Calculated properties

Within HSE06 on r2SCAN geometries, an O atom (bonded to 1 Ga and 3 Zn; 2.80 Å from the defect) at an O vacancy holding two H (charge +2; as one H on metal and a hydroxyl; the missing O was bonded to 1 Ga and 3 Zn; nearest metals Ga at 1.7 Å, Zn at 2.1 Å, Zn at 2.1 Å, Zn at 2.3 Å and Zn at 3.4 Å) in amorphous Ga-Zn-O with Ga:Zn = 1:5 (remark: such values missed their lab check; a learned potential made the glass) is found to have a ¹⁷O QCC (C_Q) of 2.13 MHz.
Within r2SCAN with semicore states, an O atom (bonded to 1 In and 2 Ga at 1.89 to 2.09 Å) in amorphous In-Ga-O with In:Ga = 1:2 (non-defective cell, melt-quench realization 5) (remark: such values missed their lab check; a learned potential made the glass) is found to have a ¹⁷O QCC (C_Q) of 4.54 MHz.
An O atom (bonded to 4 Zn; 2.72 Å from the defect) at interstitial H (charge -1; as H on metal; nearest metals Zn at 1.7 Å, Zn at 1.7 Å, Zn at 2.6 Å, Zn at 2.7 Å and Zn at 2.9 Å) in amorphous In-Zn-O with In:Zn = 1:2 was studied in LAK on r2SCAN geometries (remark: such values missed their lab check; a learned potential made the glass; usually not the lowest form at this charge; includes a lasting rearrangement of the glass), where its ¹⁷O QCC (C_Q) equals 2.53 MHz.
An O atom (bonded to 2 In and 1 Ga; 3.53 Å from the defect) at interstitial H (charge -1; as H on metal; nearest metals Ga at 1.7 Å, In at 1.9 Å, Ga at 3.0 Å, In at 3.2 Å and In at 3.4 Å) in amorphous In-Ga-O with In:Ga = 2:1 was studied in HSE06 on r2SCAN geometries (remark: such values missed their lab check; a learned potential made the glass; the structure isn't a minimum in HSE06; usually not the lowest form at this charge), where its ¹⁷O QCC (C_Q) equals 4.89 MHz.
An O atom (bonded to 3 In and 1 Zn; 2.71 Å from the defect) at an O vacancy holding two H (charge 0; as two H on metals; the missing O was bonded to 3 In; nearest metals In at 1.9 Å, In at 2.3 Å, In at 2.4 Å, Zn at 3.2 Å and Zn at 3.3 Å) in amorphous In-Zn-O with In:Zn = 1:1 was studied in HSE06 on r2SCAN geometries (remark: such values missed their lab check; a learned potential made the glass; includes a lasting rearrangement of the glass; the sign means little, as η is near 1), where its ¹⁷O QCC (C_Q) equals -1.82 MHz.
An O atom (bonded to 1 In, 1 Ga and 1 Zn at 1.83 to 2.08 Å) in amorphous In-Ga-Zn oxide (In:Ga:Zn = 1:2:1) (defect-free, quenched sample 6) was studied in r2SCAN with semicore states (remark: such values missed their lab check; a learned potential made the glass), where its ¹⁷O QCC (C_Q) equals 6.19 MHz.
Within LAK on r2SCAN geometries, an O atom (bonded to 1 In and 2 Ga; 2.76 Å from the defect) at an O vacancy holding one H (charge +1; as H on metal; the missing O was bonded to 2 In and 1 Ga; nearest metals Ga at 1.7 Å, In at 2.4 Å, In at 2.6 Å, In at 3.3 Å and In at 3.6 Å) in In-Ga-Zn oxide (amorphous, 4:1:1 metal atomic ratio) (remark: such values missed their lab check; a learned potential made the glass) is found to have a ¹⁷O QCC (C_Q) of 4.11 MHz.
Within r2SCAN meta-GGA, an O atom (bonded to 1 Ga and 3 Zn; 2.40 Å from the defect) at two interstitial H from a split H2 (charge 0; as one H on metal and a hydroxyl; the metals nearest to either H are Zn at 1.7 Å, Zn at 1.8 Å, Ga at 2.3 Å, Zn at 2.5 Å and In at 2.7 Å) in amorphous In-Ga-Zn oxide (In:Ga:Zn = 1:3:6) (remark: such values missed their lab check; a learned potential made the glass) is found to have a ¹⁷O QCC (C_Q) of -3.14 MHz and an asymmetry parameter of the nuclear quadrupole interaction of 0.46.
Within LAK on r2SCAN geometries, an O atom (bonded to 1 In and 3 Zn; 2.85 Å from the defect) at an O vacancy (charge 0; the missing O was bonded to 4 Zn; nearest metals Zn at 1.7 Å, Zn at 1.8 Å, Zn at 1.9 Å, Zn at 2.1 Å and Zn at 3.2 Å) in amorphous In-Zn-O with In:Zn = 1:5 (remark: such values missed their lab check; a learned potential made the glass; it may ionize in a larger cell) is found to have a ¹⁷O QCC (C_Q) of -1.88 MHz.
Within r2SCAN meta-GGA, an O atom (bonded to 2 Ga and 1 Zn; to 2 Ga and 2 Zn without the defect; 1.22 Å from the defect) at an O vacancy with one H 2.1 Å away (charge +1; as H on metal; the missing O was bonded to 3 Ga; the metals nearest to the vacant site are Ga at 1.9 Å, Ga at 2.2 Å, Ga at 2.4 Å, Zn at 2.6 Å and Zn at 2.7 Å) in amorphous Ga-Zn oxide (Ga:Zn = 1:2) (remark: such values missed their lab check; a learned potential made the glass) is found to have a ¹⁷O QCC (C_Q) of 4.86 MHz and an asymmetry parameter of the nuclear quadrupole interaction of 0.60.
An O atom (bonded to 1 Ga and 2 Zn; 3.47 Å from the defect) at interstitial H (charge -1; as a hydroxyl; nearest metals Ga at 2.5 Å, Ga at 2.6 Å, Zn at 2.6 Å, Zn at 2.9 Å and Zn at 3.4 Å) in amorphous Ga-Zn-O with Ga:Zn = 1:1 was studied in r2SCAN meta-GGA (remark: such values missed their lab check; a learned potential made the glass; metals trap two of the electrons; includes a lasting rearrangement of the glass), where its ¹⁷O QCC (C_Q) equals 4.06 MHz and its asymmetry parameter of the nuclear quadrupole interaction equals 0.85.
An O atom (bonded to 2 In, 1 Ga and 1 Zn; 2.82 Å from the defect) at an O vacancy (charge 0; the missing O was bonded to 3 In; nearest metals In at 1.9 Å, In at 2.0 Å, In at 2.6 Å, Ga at 2.7 Å and Ga at 3.2 Å) in In-Ga-Zn oxide (amorphous, 2:1:3 metal atomic ratio) was studied in LAK on r2SCAN geometries (remark: such values missed their lab check; a learned potential made the glass), where its ¹⁷O QCC (C_Q) equals 1.50 MHz.
Within HSE06 on r2SCAN geometries, an O atom (bonded to 2 In and 2 Zn; 3.05 Å from the defect) at an O vacancy holding two H (charge +2; as one H on metal and a hydroxyl; the missing O was bonded to 2 In and 2 Zn; nearest metals In at 1.9 Å, Zn at 2.1 Å, Zn at 2.2 Å, In at 2.6 Å and Zn at 3.7 Å) in In-Ga-Zn oxide (amorphous, 5:1:3 metal atomic ratio) (remark: such values missed their lab check; a learned potential made the glass) is found to have a ¹⁷O QCC (C_Q) of 2.76 MHz.
An O atom (bonded to 3 In and 1 Zn; 3.58 Å from the defect) at an O vacancy (charge 0; the missing O was bonded to 1 In, 1 Ga and 2 Zn; nearest metals Ga at 1.5 Å, Zn at 1.7 Å, Zn at 2.1 Å, In at 2.4 Å and Zn at 3.4 Å) in amorphous In-Ga-Zn oxide (In:Ga:Zn = 4:2:3) was studied in r2SCAN meta-GGA (remark: such values missed their lab check; a learned potential made the glass), where its ¹⁷O QCC (C_Q) equals -2.19 MHz and its asymmetry parameter of the nuclear quadrupole interaction equals 0.73.
Within r2SCAN meta-GGA, an O atom (neighbours Ga at 1.88 Å (which has 5 O), Ga at 1.93 Å (4 O), Ga at 1.94 Å (4 O); 2.35 Å from the defect) at interstitial H (charge -1; as H on metal; nearest metals Ga at 1.7 Å, Ga at 1.9 Å, Ga at 2.7 Å, Ga at 3.3 Å and Ga at 3.4 Å) in amorphous Ga-Zn-O with Ga:Zn = 5:1 (remark: such values missed their lab check; a learned potential made the glass; usually not the lowest form at this charge) is found to have a ¹⁷O QCC (C_Q) of 4.68 MHz and an asymmetry parameter of the nuclear quadrupole interaction of 0.28.
Within r2SCAN meta-GGA, an O atom (bonded to 1 In and 2 Ga; 2.90 Å from the defect) at interstitial H (charge +1; as a hydroxyl; nearest metals Zn at 2.4 Å, Ga at 2.6 Å, In at 2.7 Å, Ga at 2.9 Å and Ga at 3.3 Å) in amorphous In-Ga-Zn oxide (In:Ga:Zn = 1:4:1) (remark: such values missed their lab check; a learned potential made the glass) is found to have a ¹⁷O QCC (C_Q) of 5.38 MHz and an asymmetry parameter of the nuclear quadrupole interaction of 0.54.
Within LAK on r2SCAN geometries, an O atom (bonded to 2 In and 1 Zn; to 3 In and 1 Zn without the defect; 1.93 Å from the defect) at an O vacancy (charge +2; the missing O was bonded to 4 In and 1 Zn; nearest metals In at 2.3 Å, In at 2.3 Å, Zn at 2.4 Å, In at 2.4 Å and In at 2.5 Å) in amorphous In-Zn-O with In:Zn = 2:1 (remark: such values missed their lab check; a learned potential made the glass) is found to have a ¹⁷O QCC (C_Q) of 4.26 MHz.
An O atom (bonded to 3 In; 3.91 Å from the defect) (the higher in coupling of 2 such) at interstitial H (charge -1; as a hydroxyl; nearest metals In at 2.5 Å, In at 2.6 Å, In at 2.6 Å, In at 2.8 Å and In at 2.9 Å) in amorphous In-Zn oxide (In:Zn = 5:1) was studied in r2SCAN meta-GGA (remark: such values missed their lab check; a learned potential made the glass; it may ionize in a larger cell; metals trap two of the electrons, and in HSE06 such forms are almost never as stable as charge +1), where its ¹⁷O QCC (C_Q) equals 5.47 MHz and its asymmetry parameter of the nuclear quadrupole interaction equals 0.35.
Within LAK on r2SCAN geometries, an O atom (bonded to 2 In and 1 Zn; 2.03 Å from the defect) at interstitial H (charge -1; as a hydroxyl; nearest metals Zn at 2.4 Å, In at 2.5 Å, Zn at 2.7 Å, In at 2.9 Å and In at 3.0 Å) in In-Ga-Zn oxide (amorphous, 2:1:2 metal atomic ratio) (remark: such values missed their lab check; a learned potential made the glass; it may ionize in a larger cell; metals trap two of the electrons, and in HSE06 such forms are almost never as stable as charge +1) is found to have a ¹⁷O QCC (C_Q) of 4.89 MHz.
Within HSE06 on r2SCAN geometries, an O atom (bonded to 4 In; 3.63 Å from the defect) at an O vacancy (charge 0; the missing O was bonded to 4 In; nearest metals In at 1.9 Å, In at 2.0 Å, In at 2.4 Å, In at 2.5 Å and In at 3.6 Å) in amorphous In2O3 (remark: such values missed their lab check; a learned potential made the glass; it may ionize in a larger cell) is found to have a ¹⁷O QCC (C_Q) of 1.46 MHz.
An O atom (bonded to 2 In and 2 Zn; 3.98 Å from the defect) at an O vacancy (charge +2; the missing O was bonded to 1 In, 1 Ga and 2 Zn; nearest metals Zn at 2.1 Å, Zn at 2.3 Å, Ga at 2.3 Å, In at 2.6 Å and Ga at 2.9 Å) in amorphous In-Ga-Zn oxide (In:Ga:Zn = 1:1:4) was studied in LAK on r2SCAN geometries (remark: such values missed their lab check; a learned potential made the glass), where its ¹⁷O QCC (C_Q) equals 2.49 MHz.
Within HSE06 on r2SCAN geometries, an O atom (bonded to 2 Ga and 2 Zn; 2.50 Å from the defect) at an O vacancy holding two H (charge 0; as two H on metals; the missing O was bonded to 1 Ga and 3 Zn; nearest metals Zn at 1.7 Å, Zn at 2.0 Å, Ga at 2.3 Å, Zn at 2.9 Å and Ga at 3.2 Å) in In-Ga-Zn oxide (amorphous, 1:3:2 metal atomic ratio) (remark: such values missed their lab check; a learned potential made the glass) is found to have a ¹⁷O QCC (C_Q) of 3.14 MHz.
Within LAK on r2SCAN geometries, an O atom (bonded to 3 In and 1 Zn; 3.51 Å from the defect) at an O vacancy with one H 2.3 Å away (charge -1; as H on metal; the missing O was bonded to 2 In and 2 Zn; the metals nearest to the vacant site are Zn at 1.6 Å, In at 1.8 Å, Zn at 1.9 Å, In at 2.3 Å and Ga at 3.4 Å) in amorphous InGaZnO4 generated with a cooling rate of 270 K/ps (remark: such values missed their lab check; a learned potential made the glass; it may ionize in a larger cell; metals trap two of the electrons, and in HSE06 such forms are almost never as stable as charge +1) is found to have a ¹⁷O QCC (C_Q) of 2.97 MHz.
Within r2SCAN meta-GGA, an O atom (bonded to 2 Ga and 1 Zn; to 2 Ga without the defect; 2.78 Å from the defect) at an O vacancy holding two H (charge 0; as two H on metals; the missing O was bonded to 2 Ga and 1 Zn; nearest metals Ga at 2.0 Å, Zn at 2.0 Å, Ga at 2.3 Å, Ga at 3.2 Å and Ga at 3.2 Å) in amorphous Ga-Zn-O with Ga:Zn = 2:1 (remark: such values missed their lab check; a learned potential made the glass) is found to have a ¹⁷O QCC (C_Q) of 5.45 MHz and an asymmetry parameter of the nuclear quadrupole interaction of 0.69.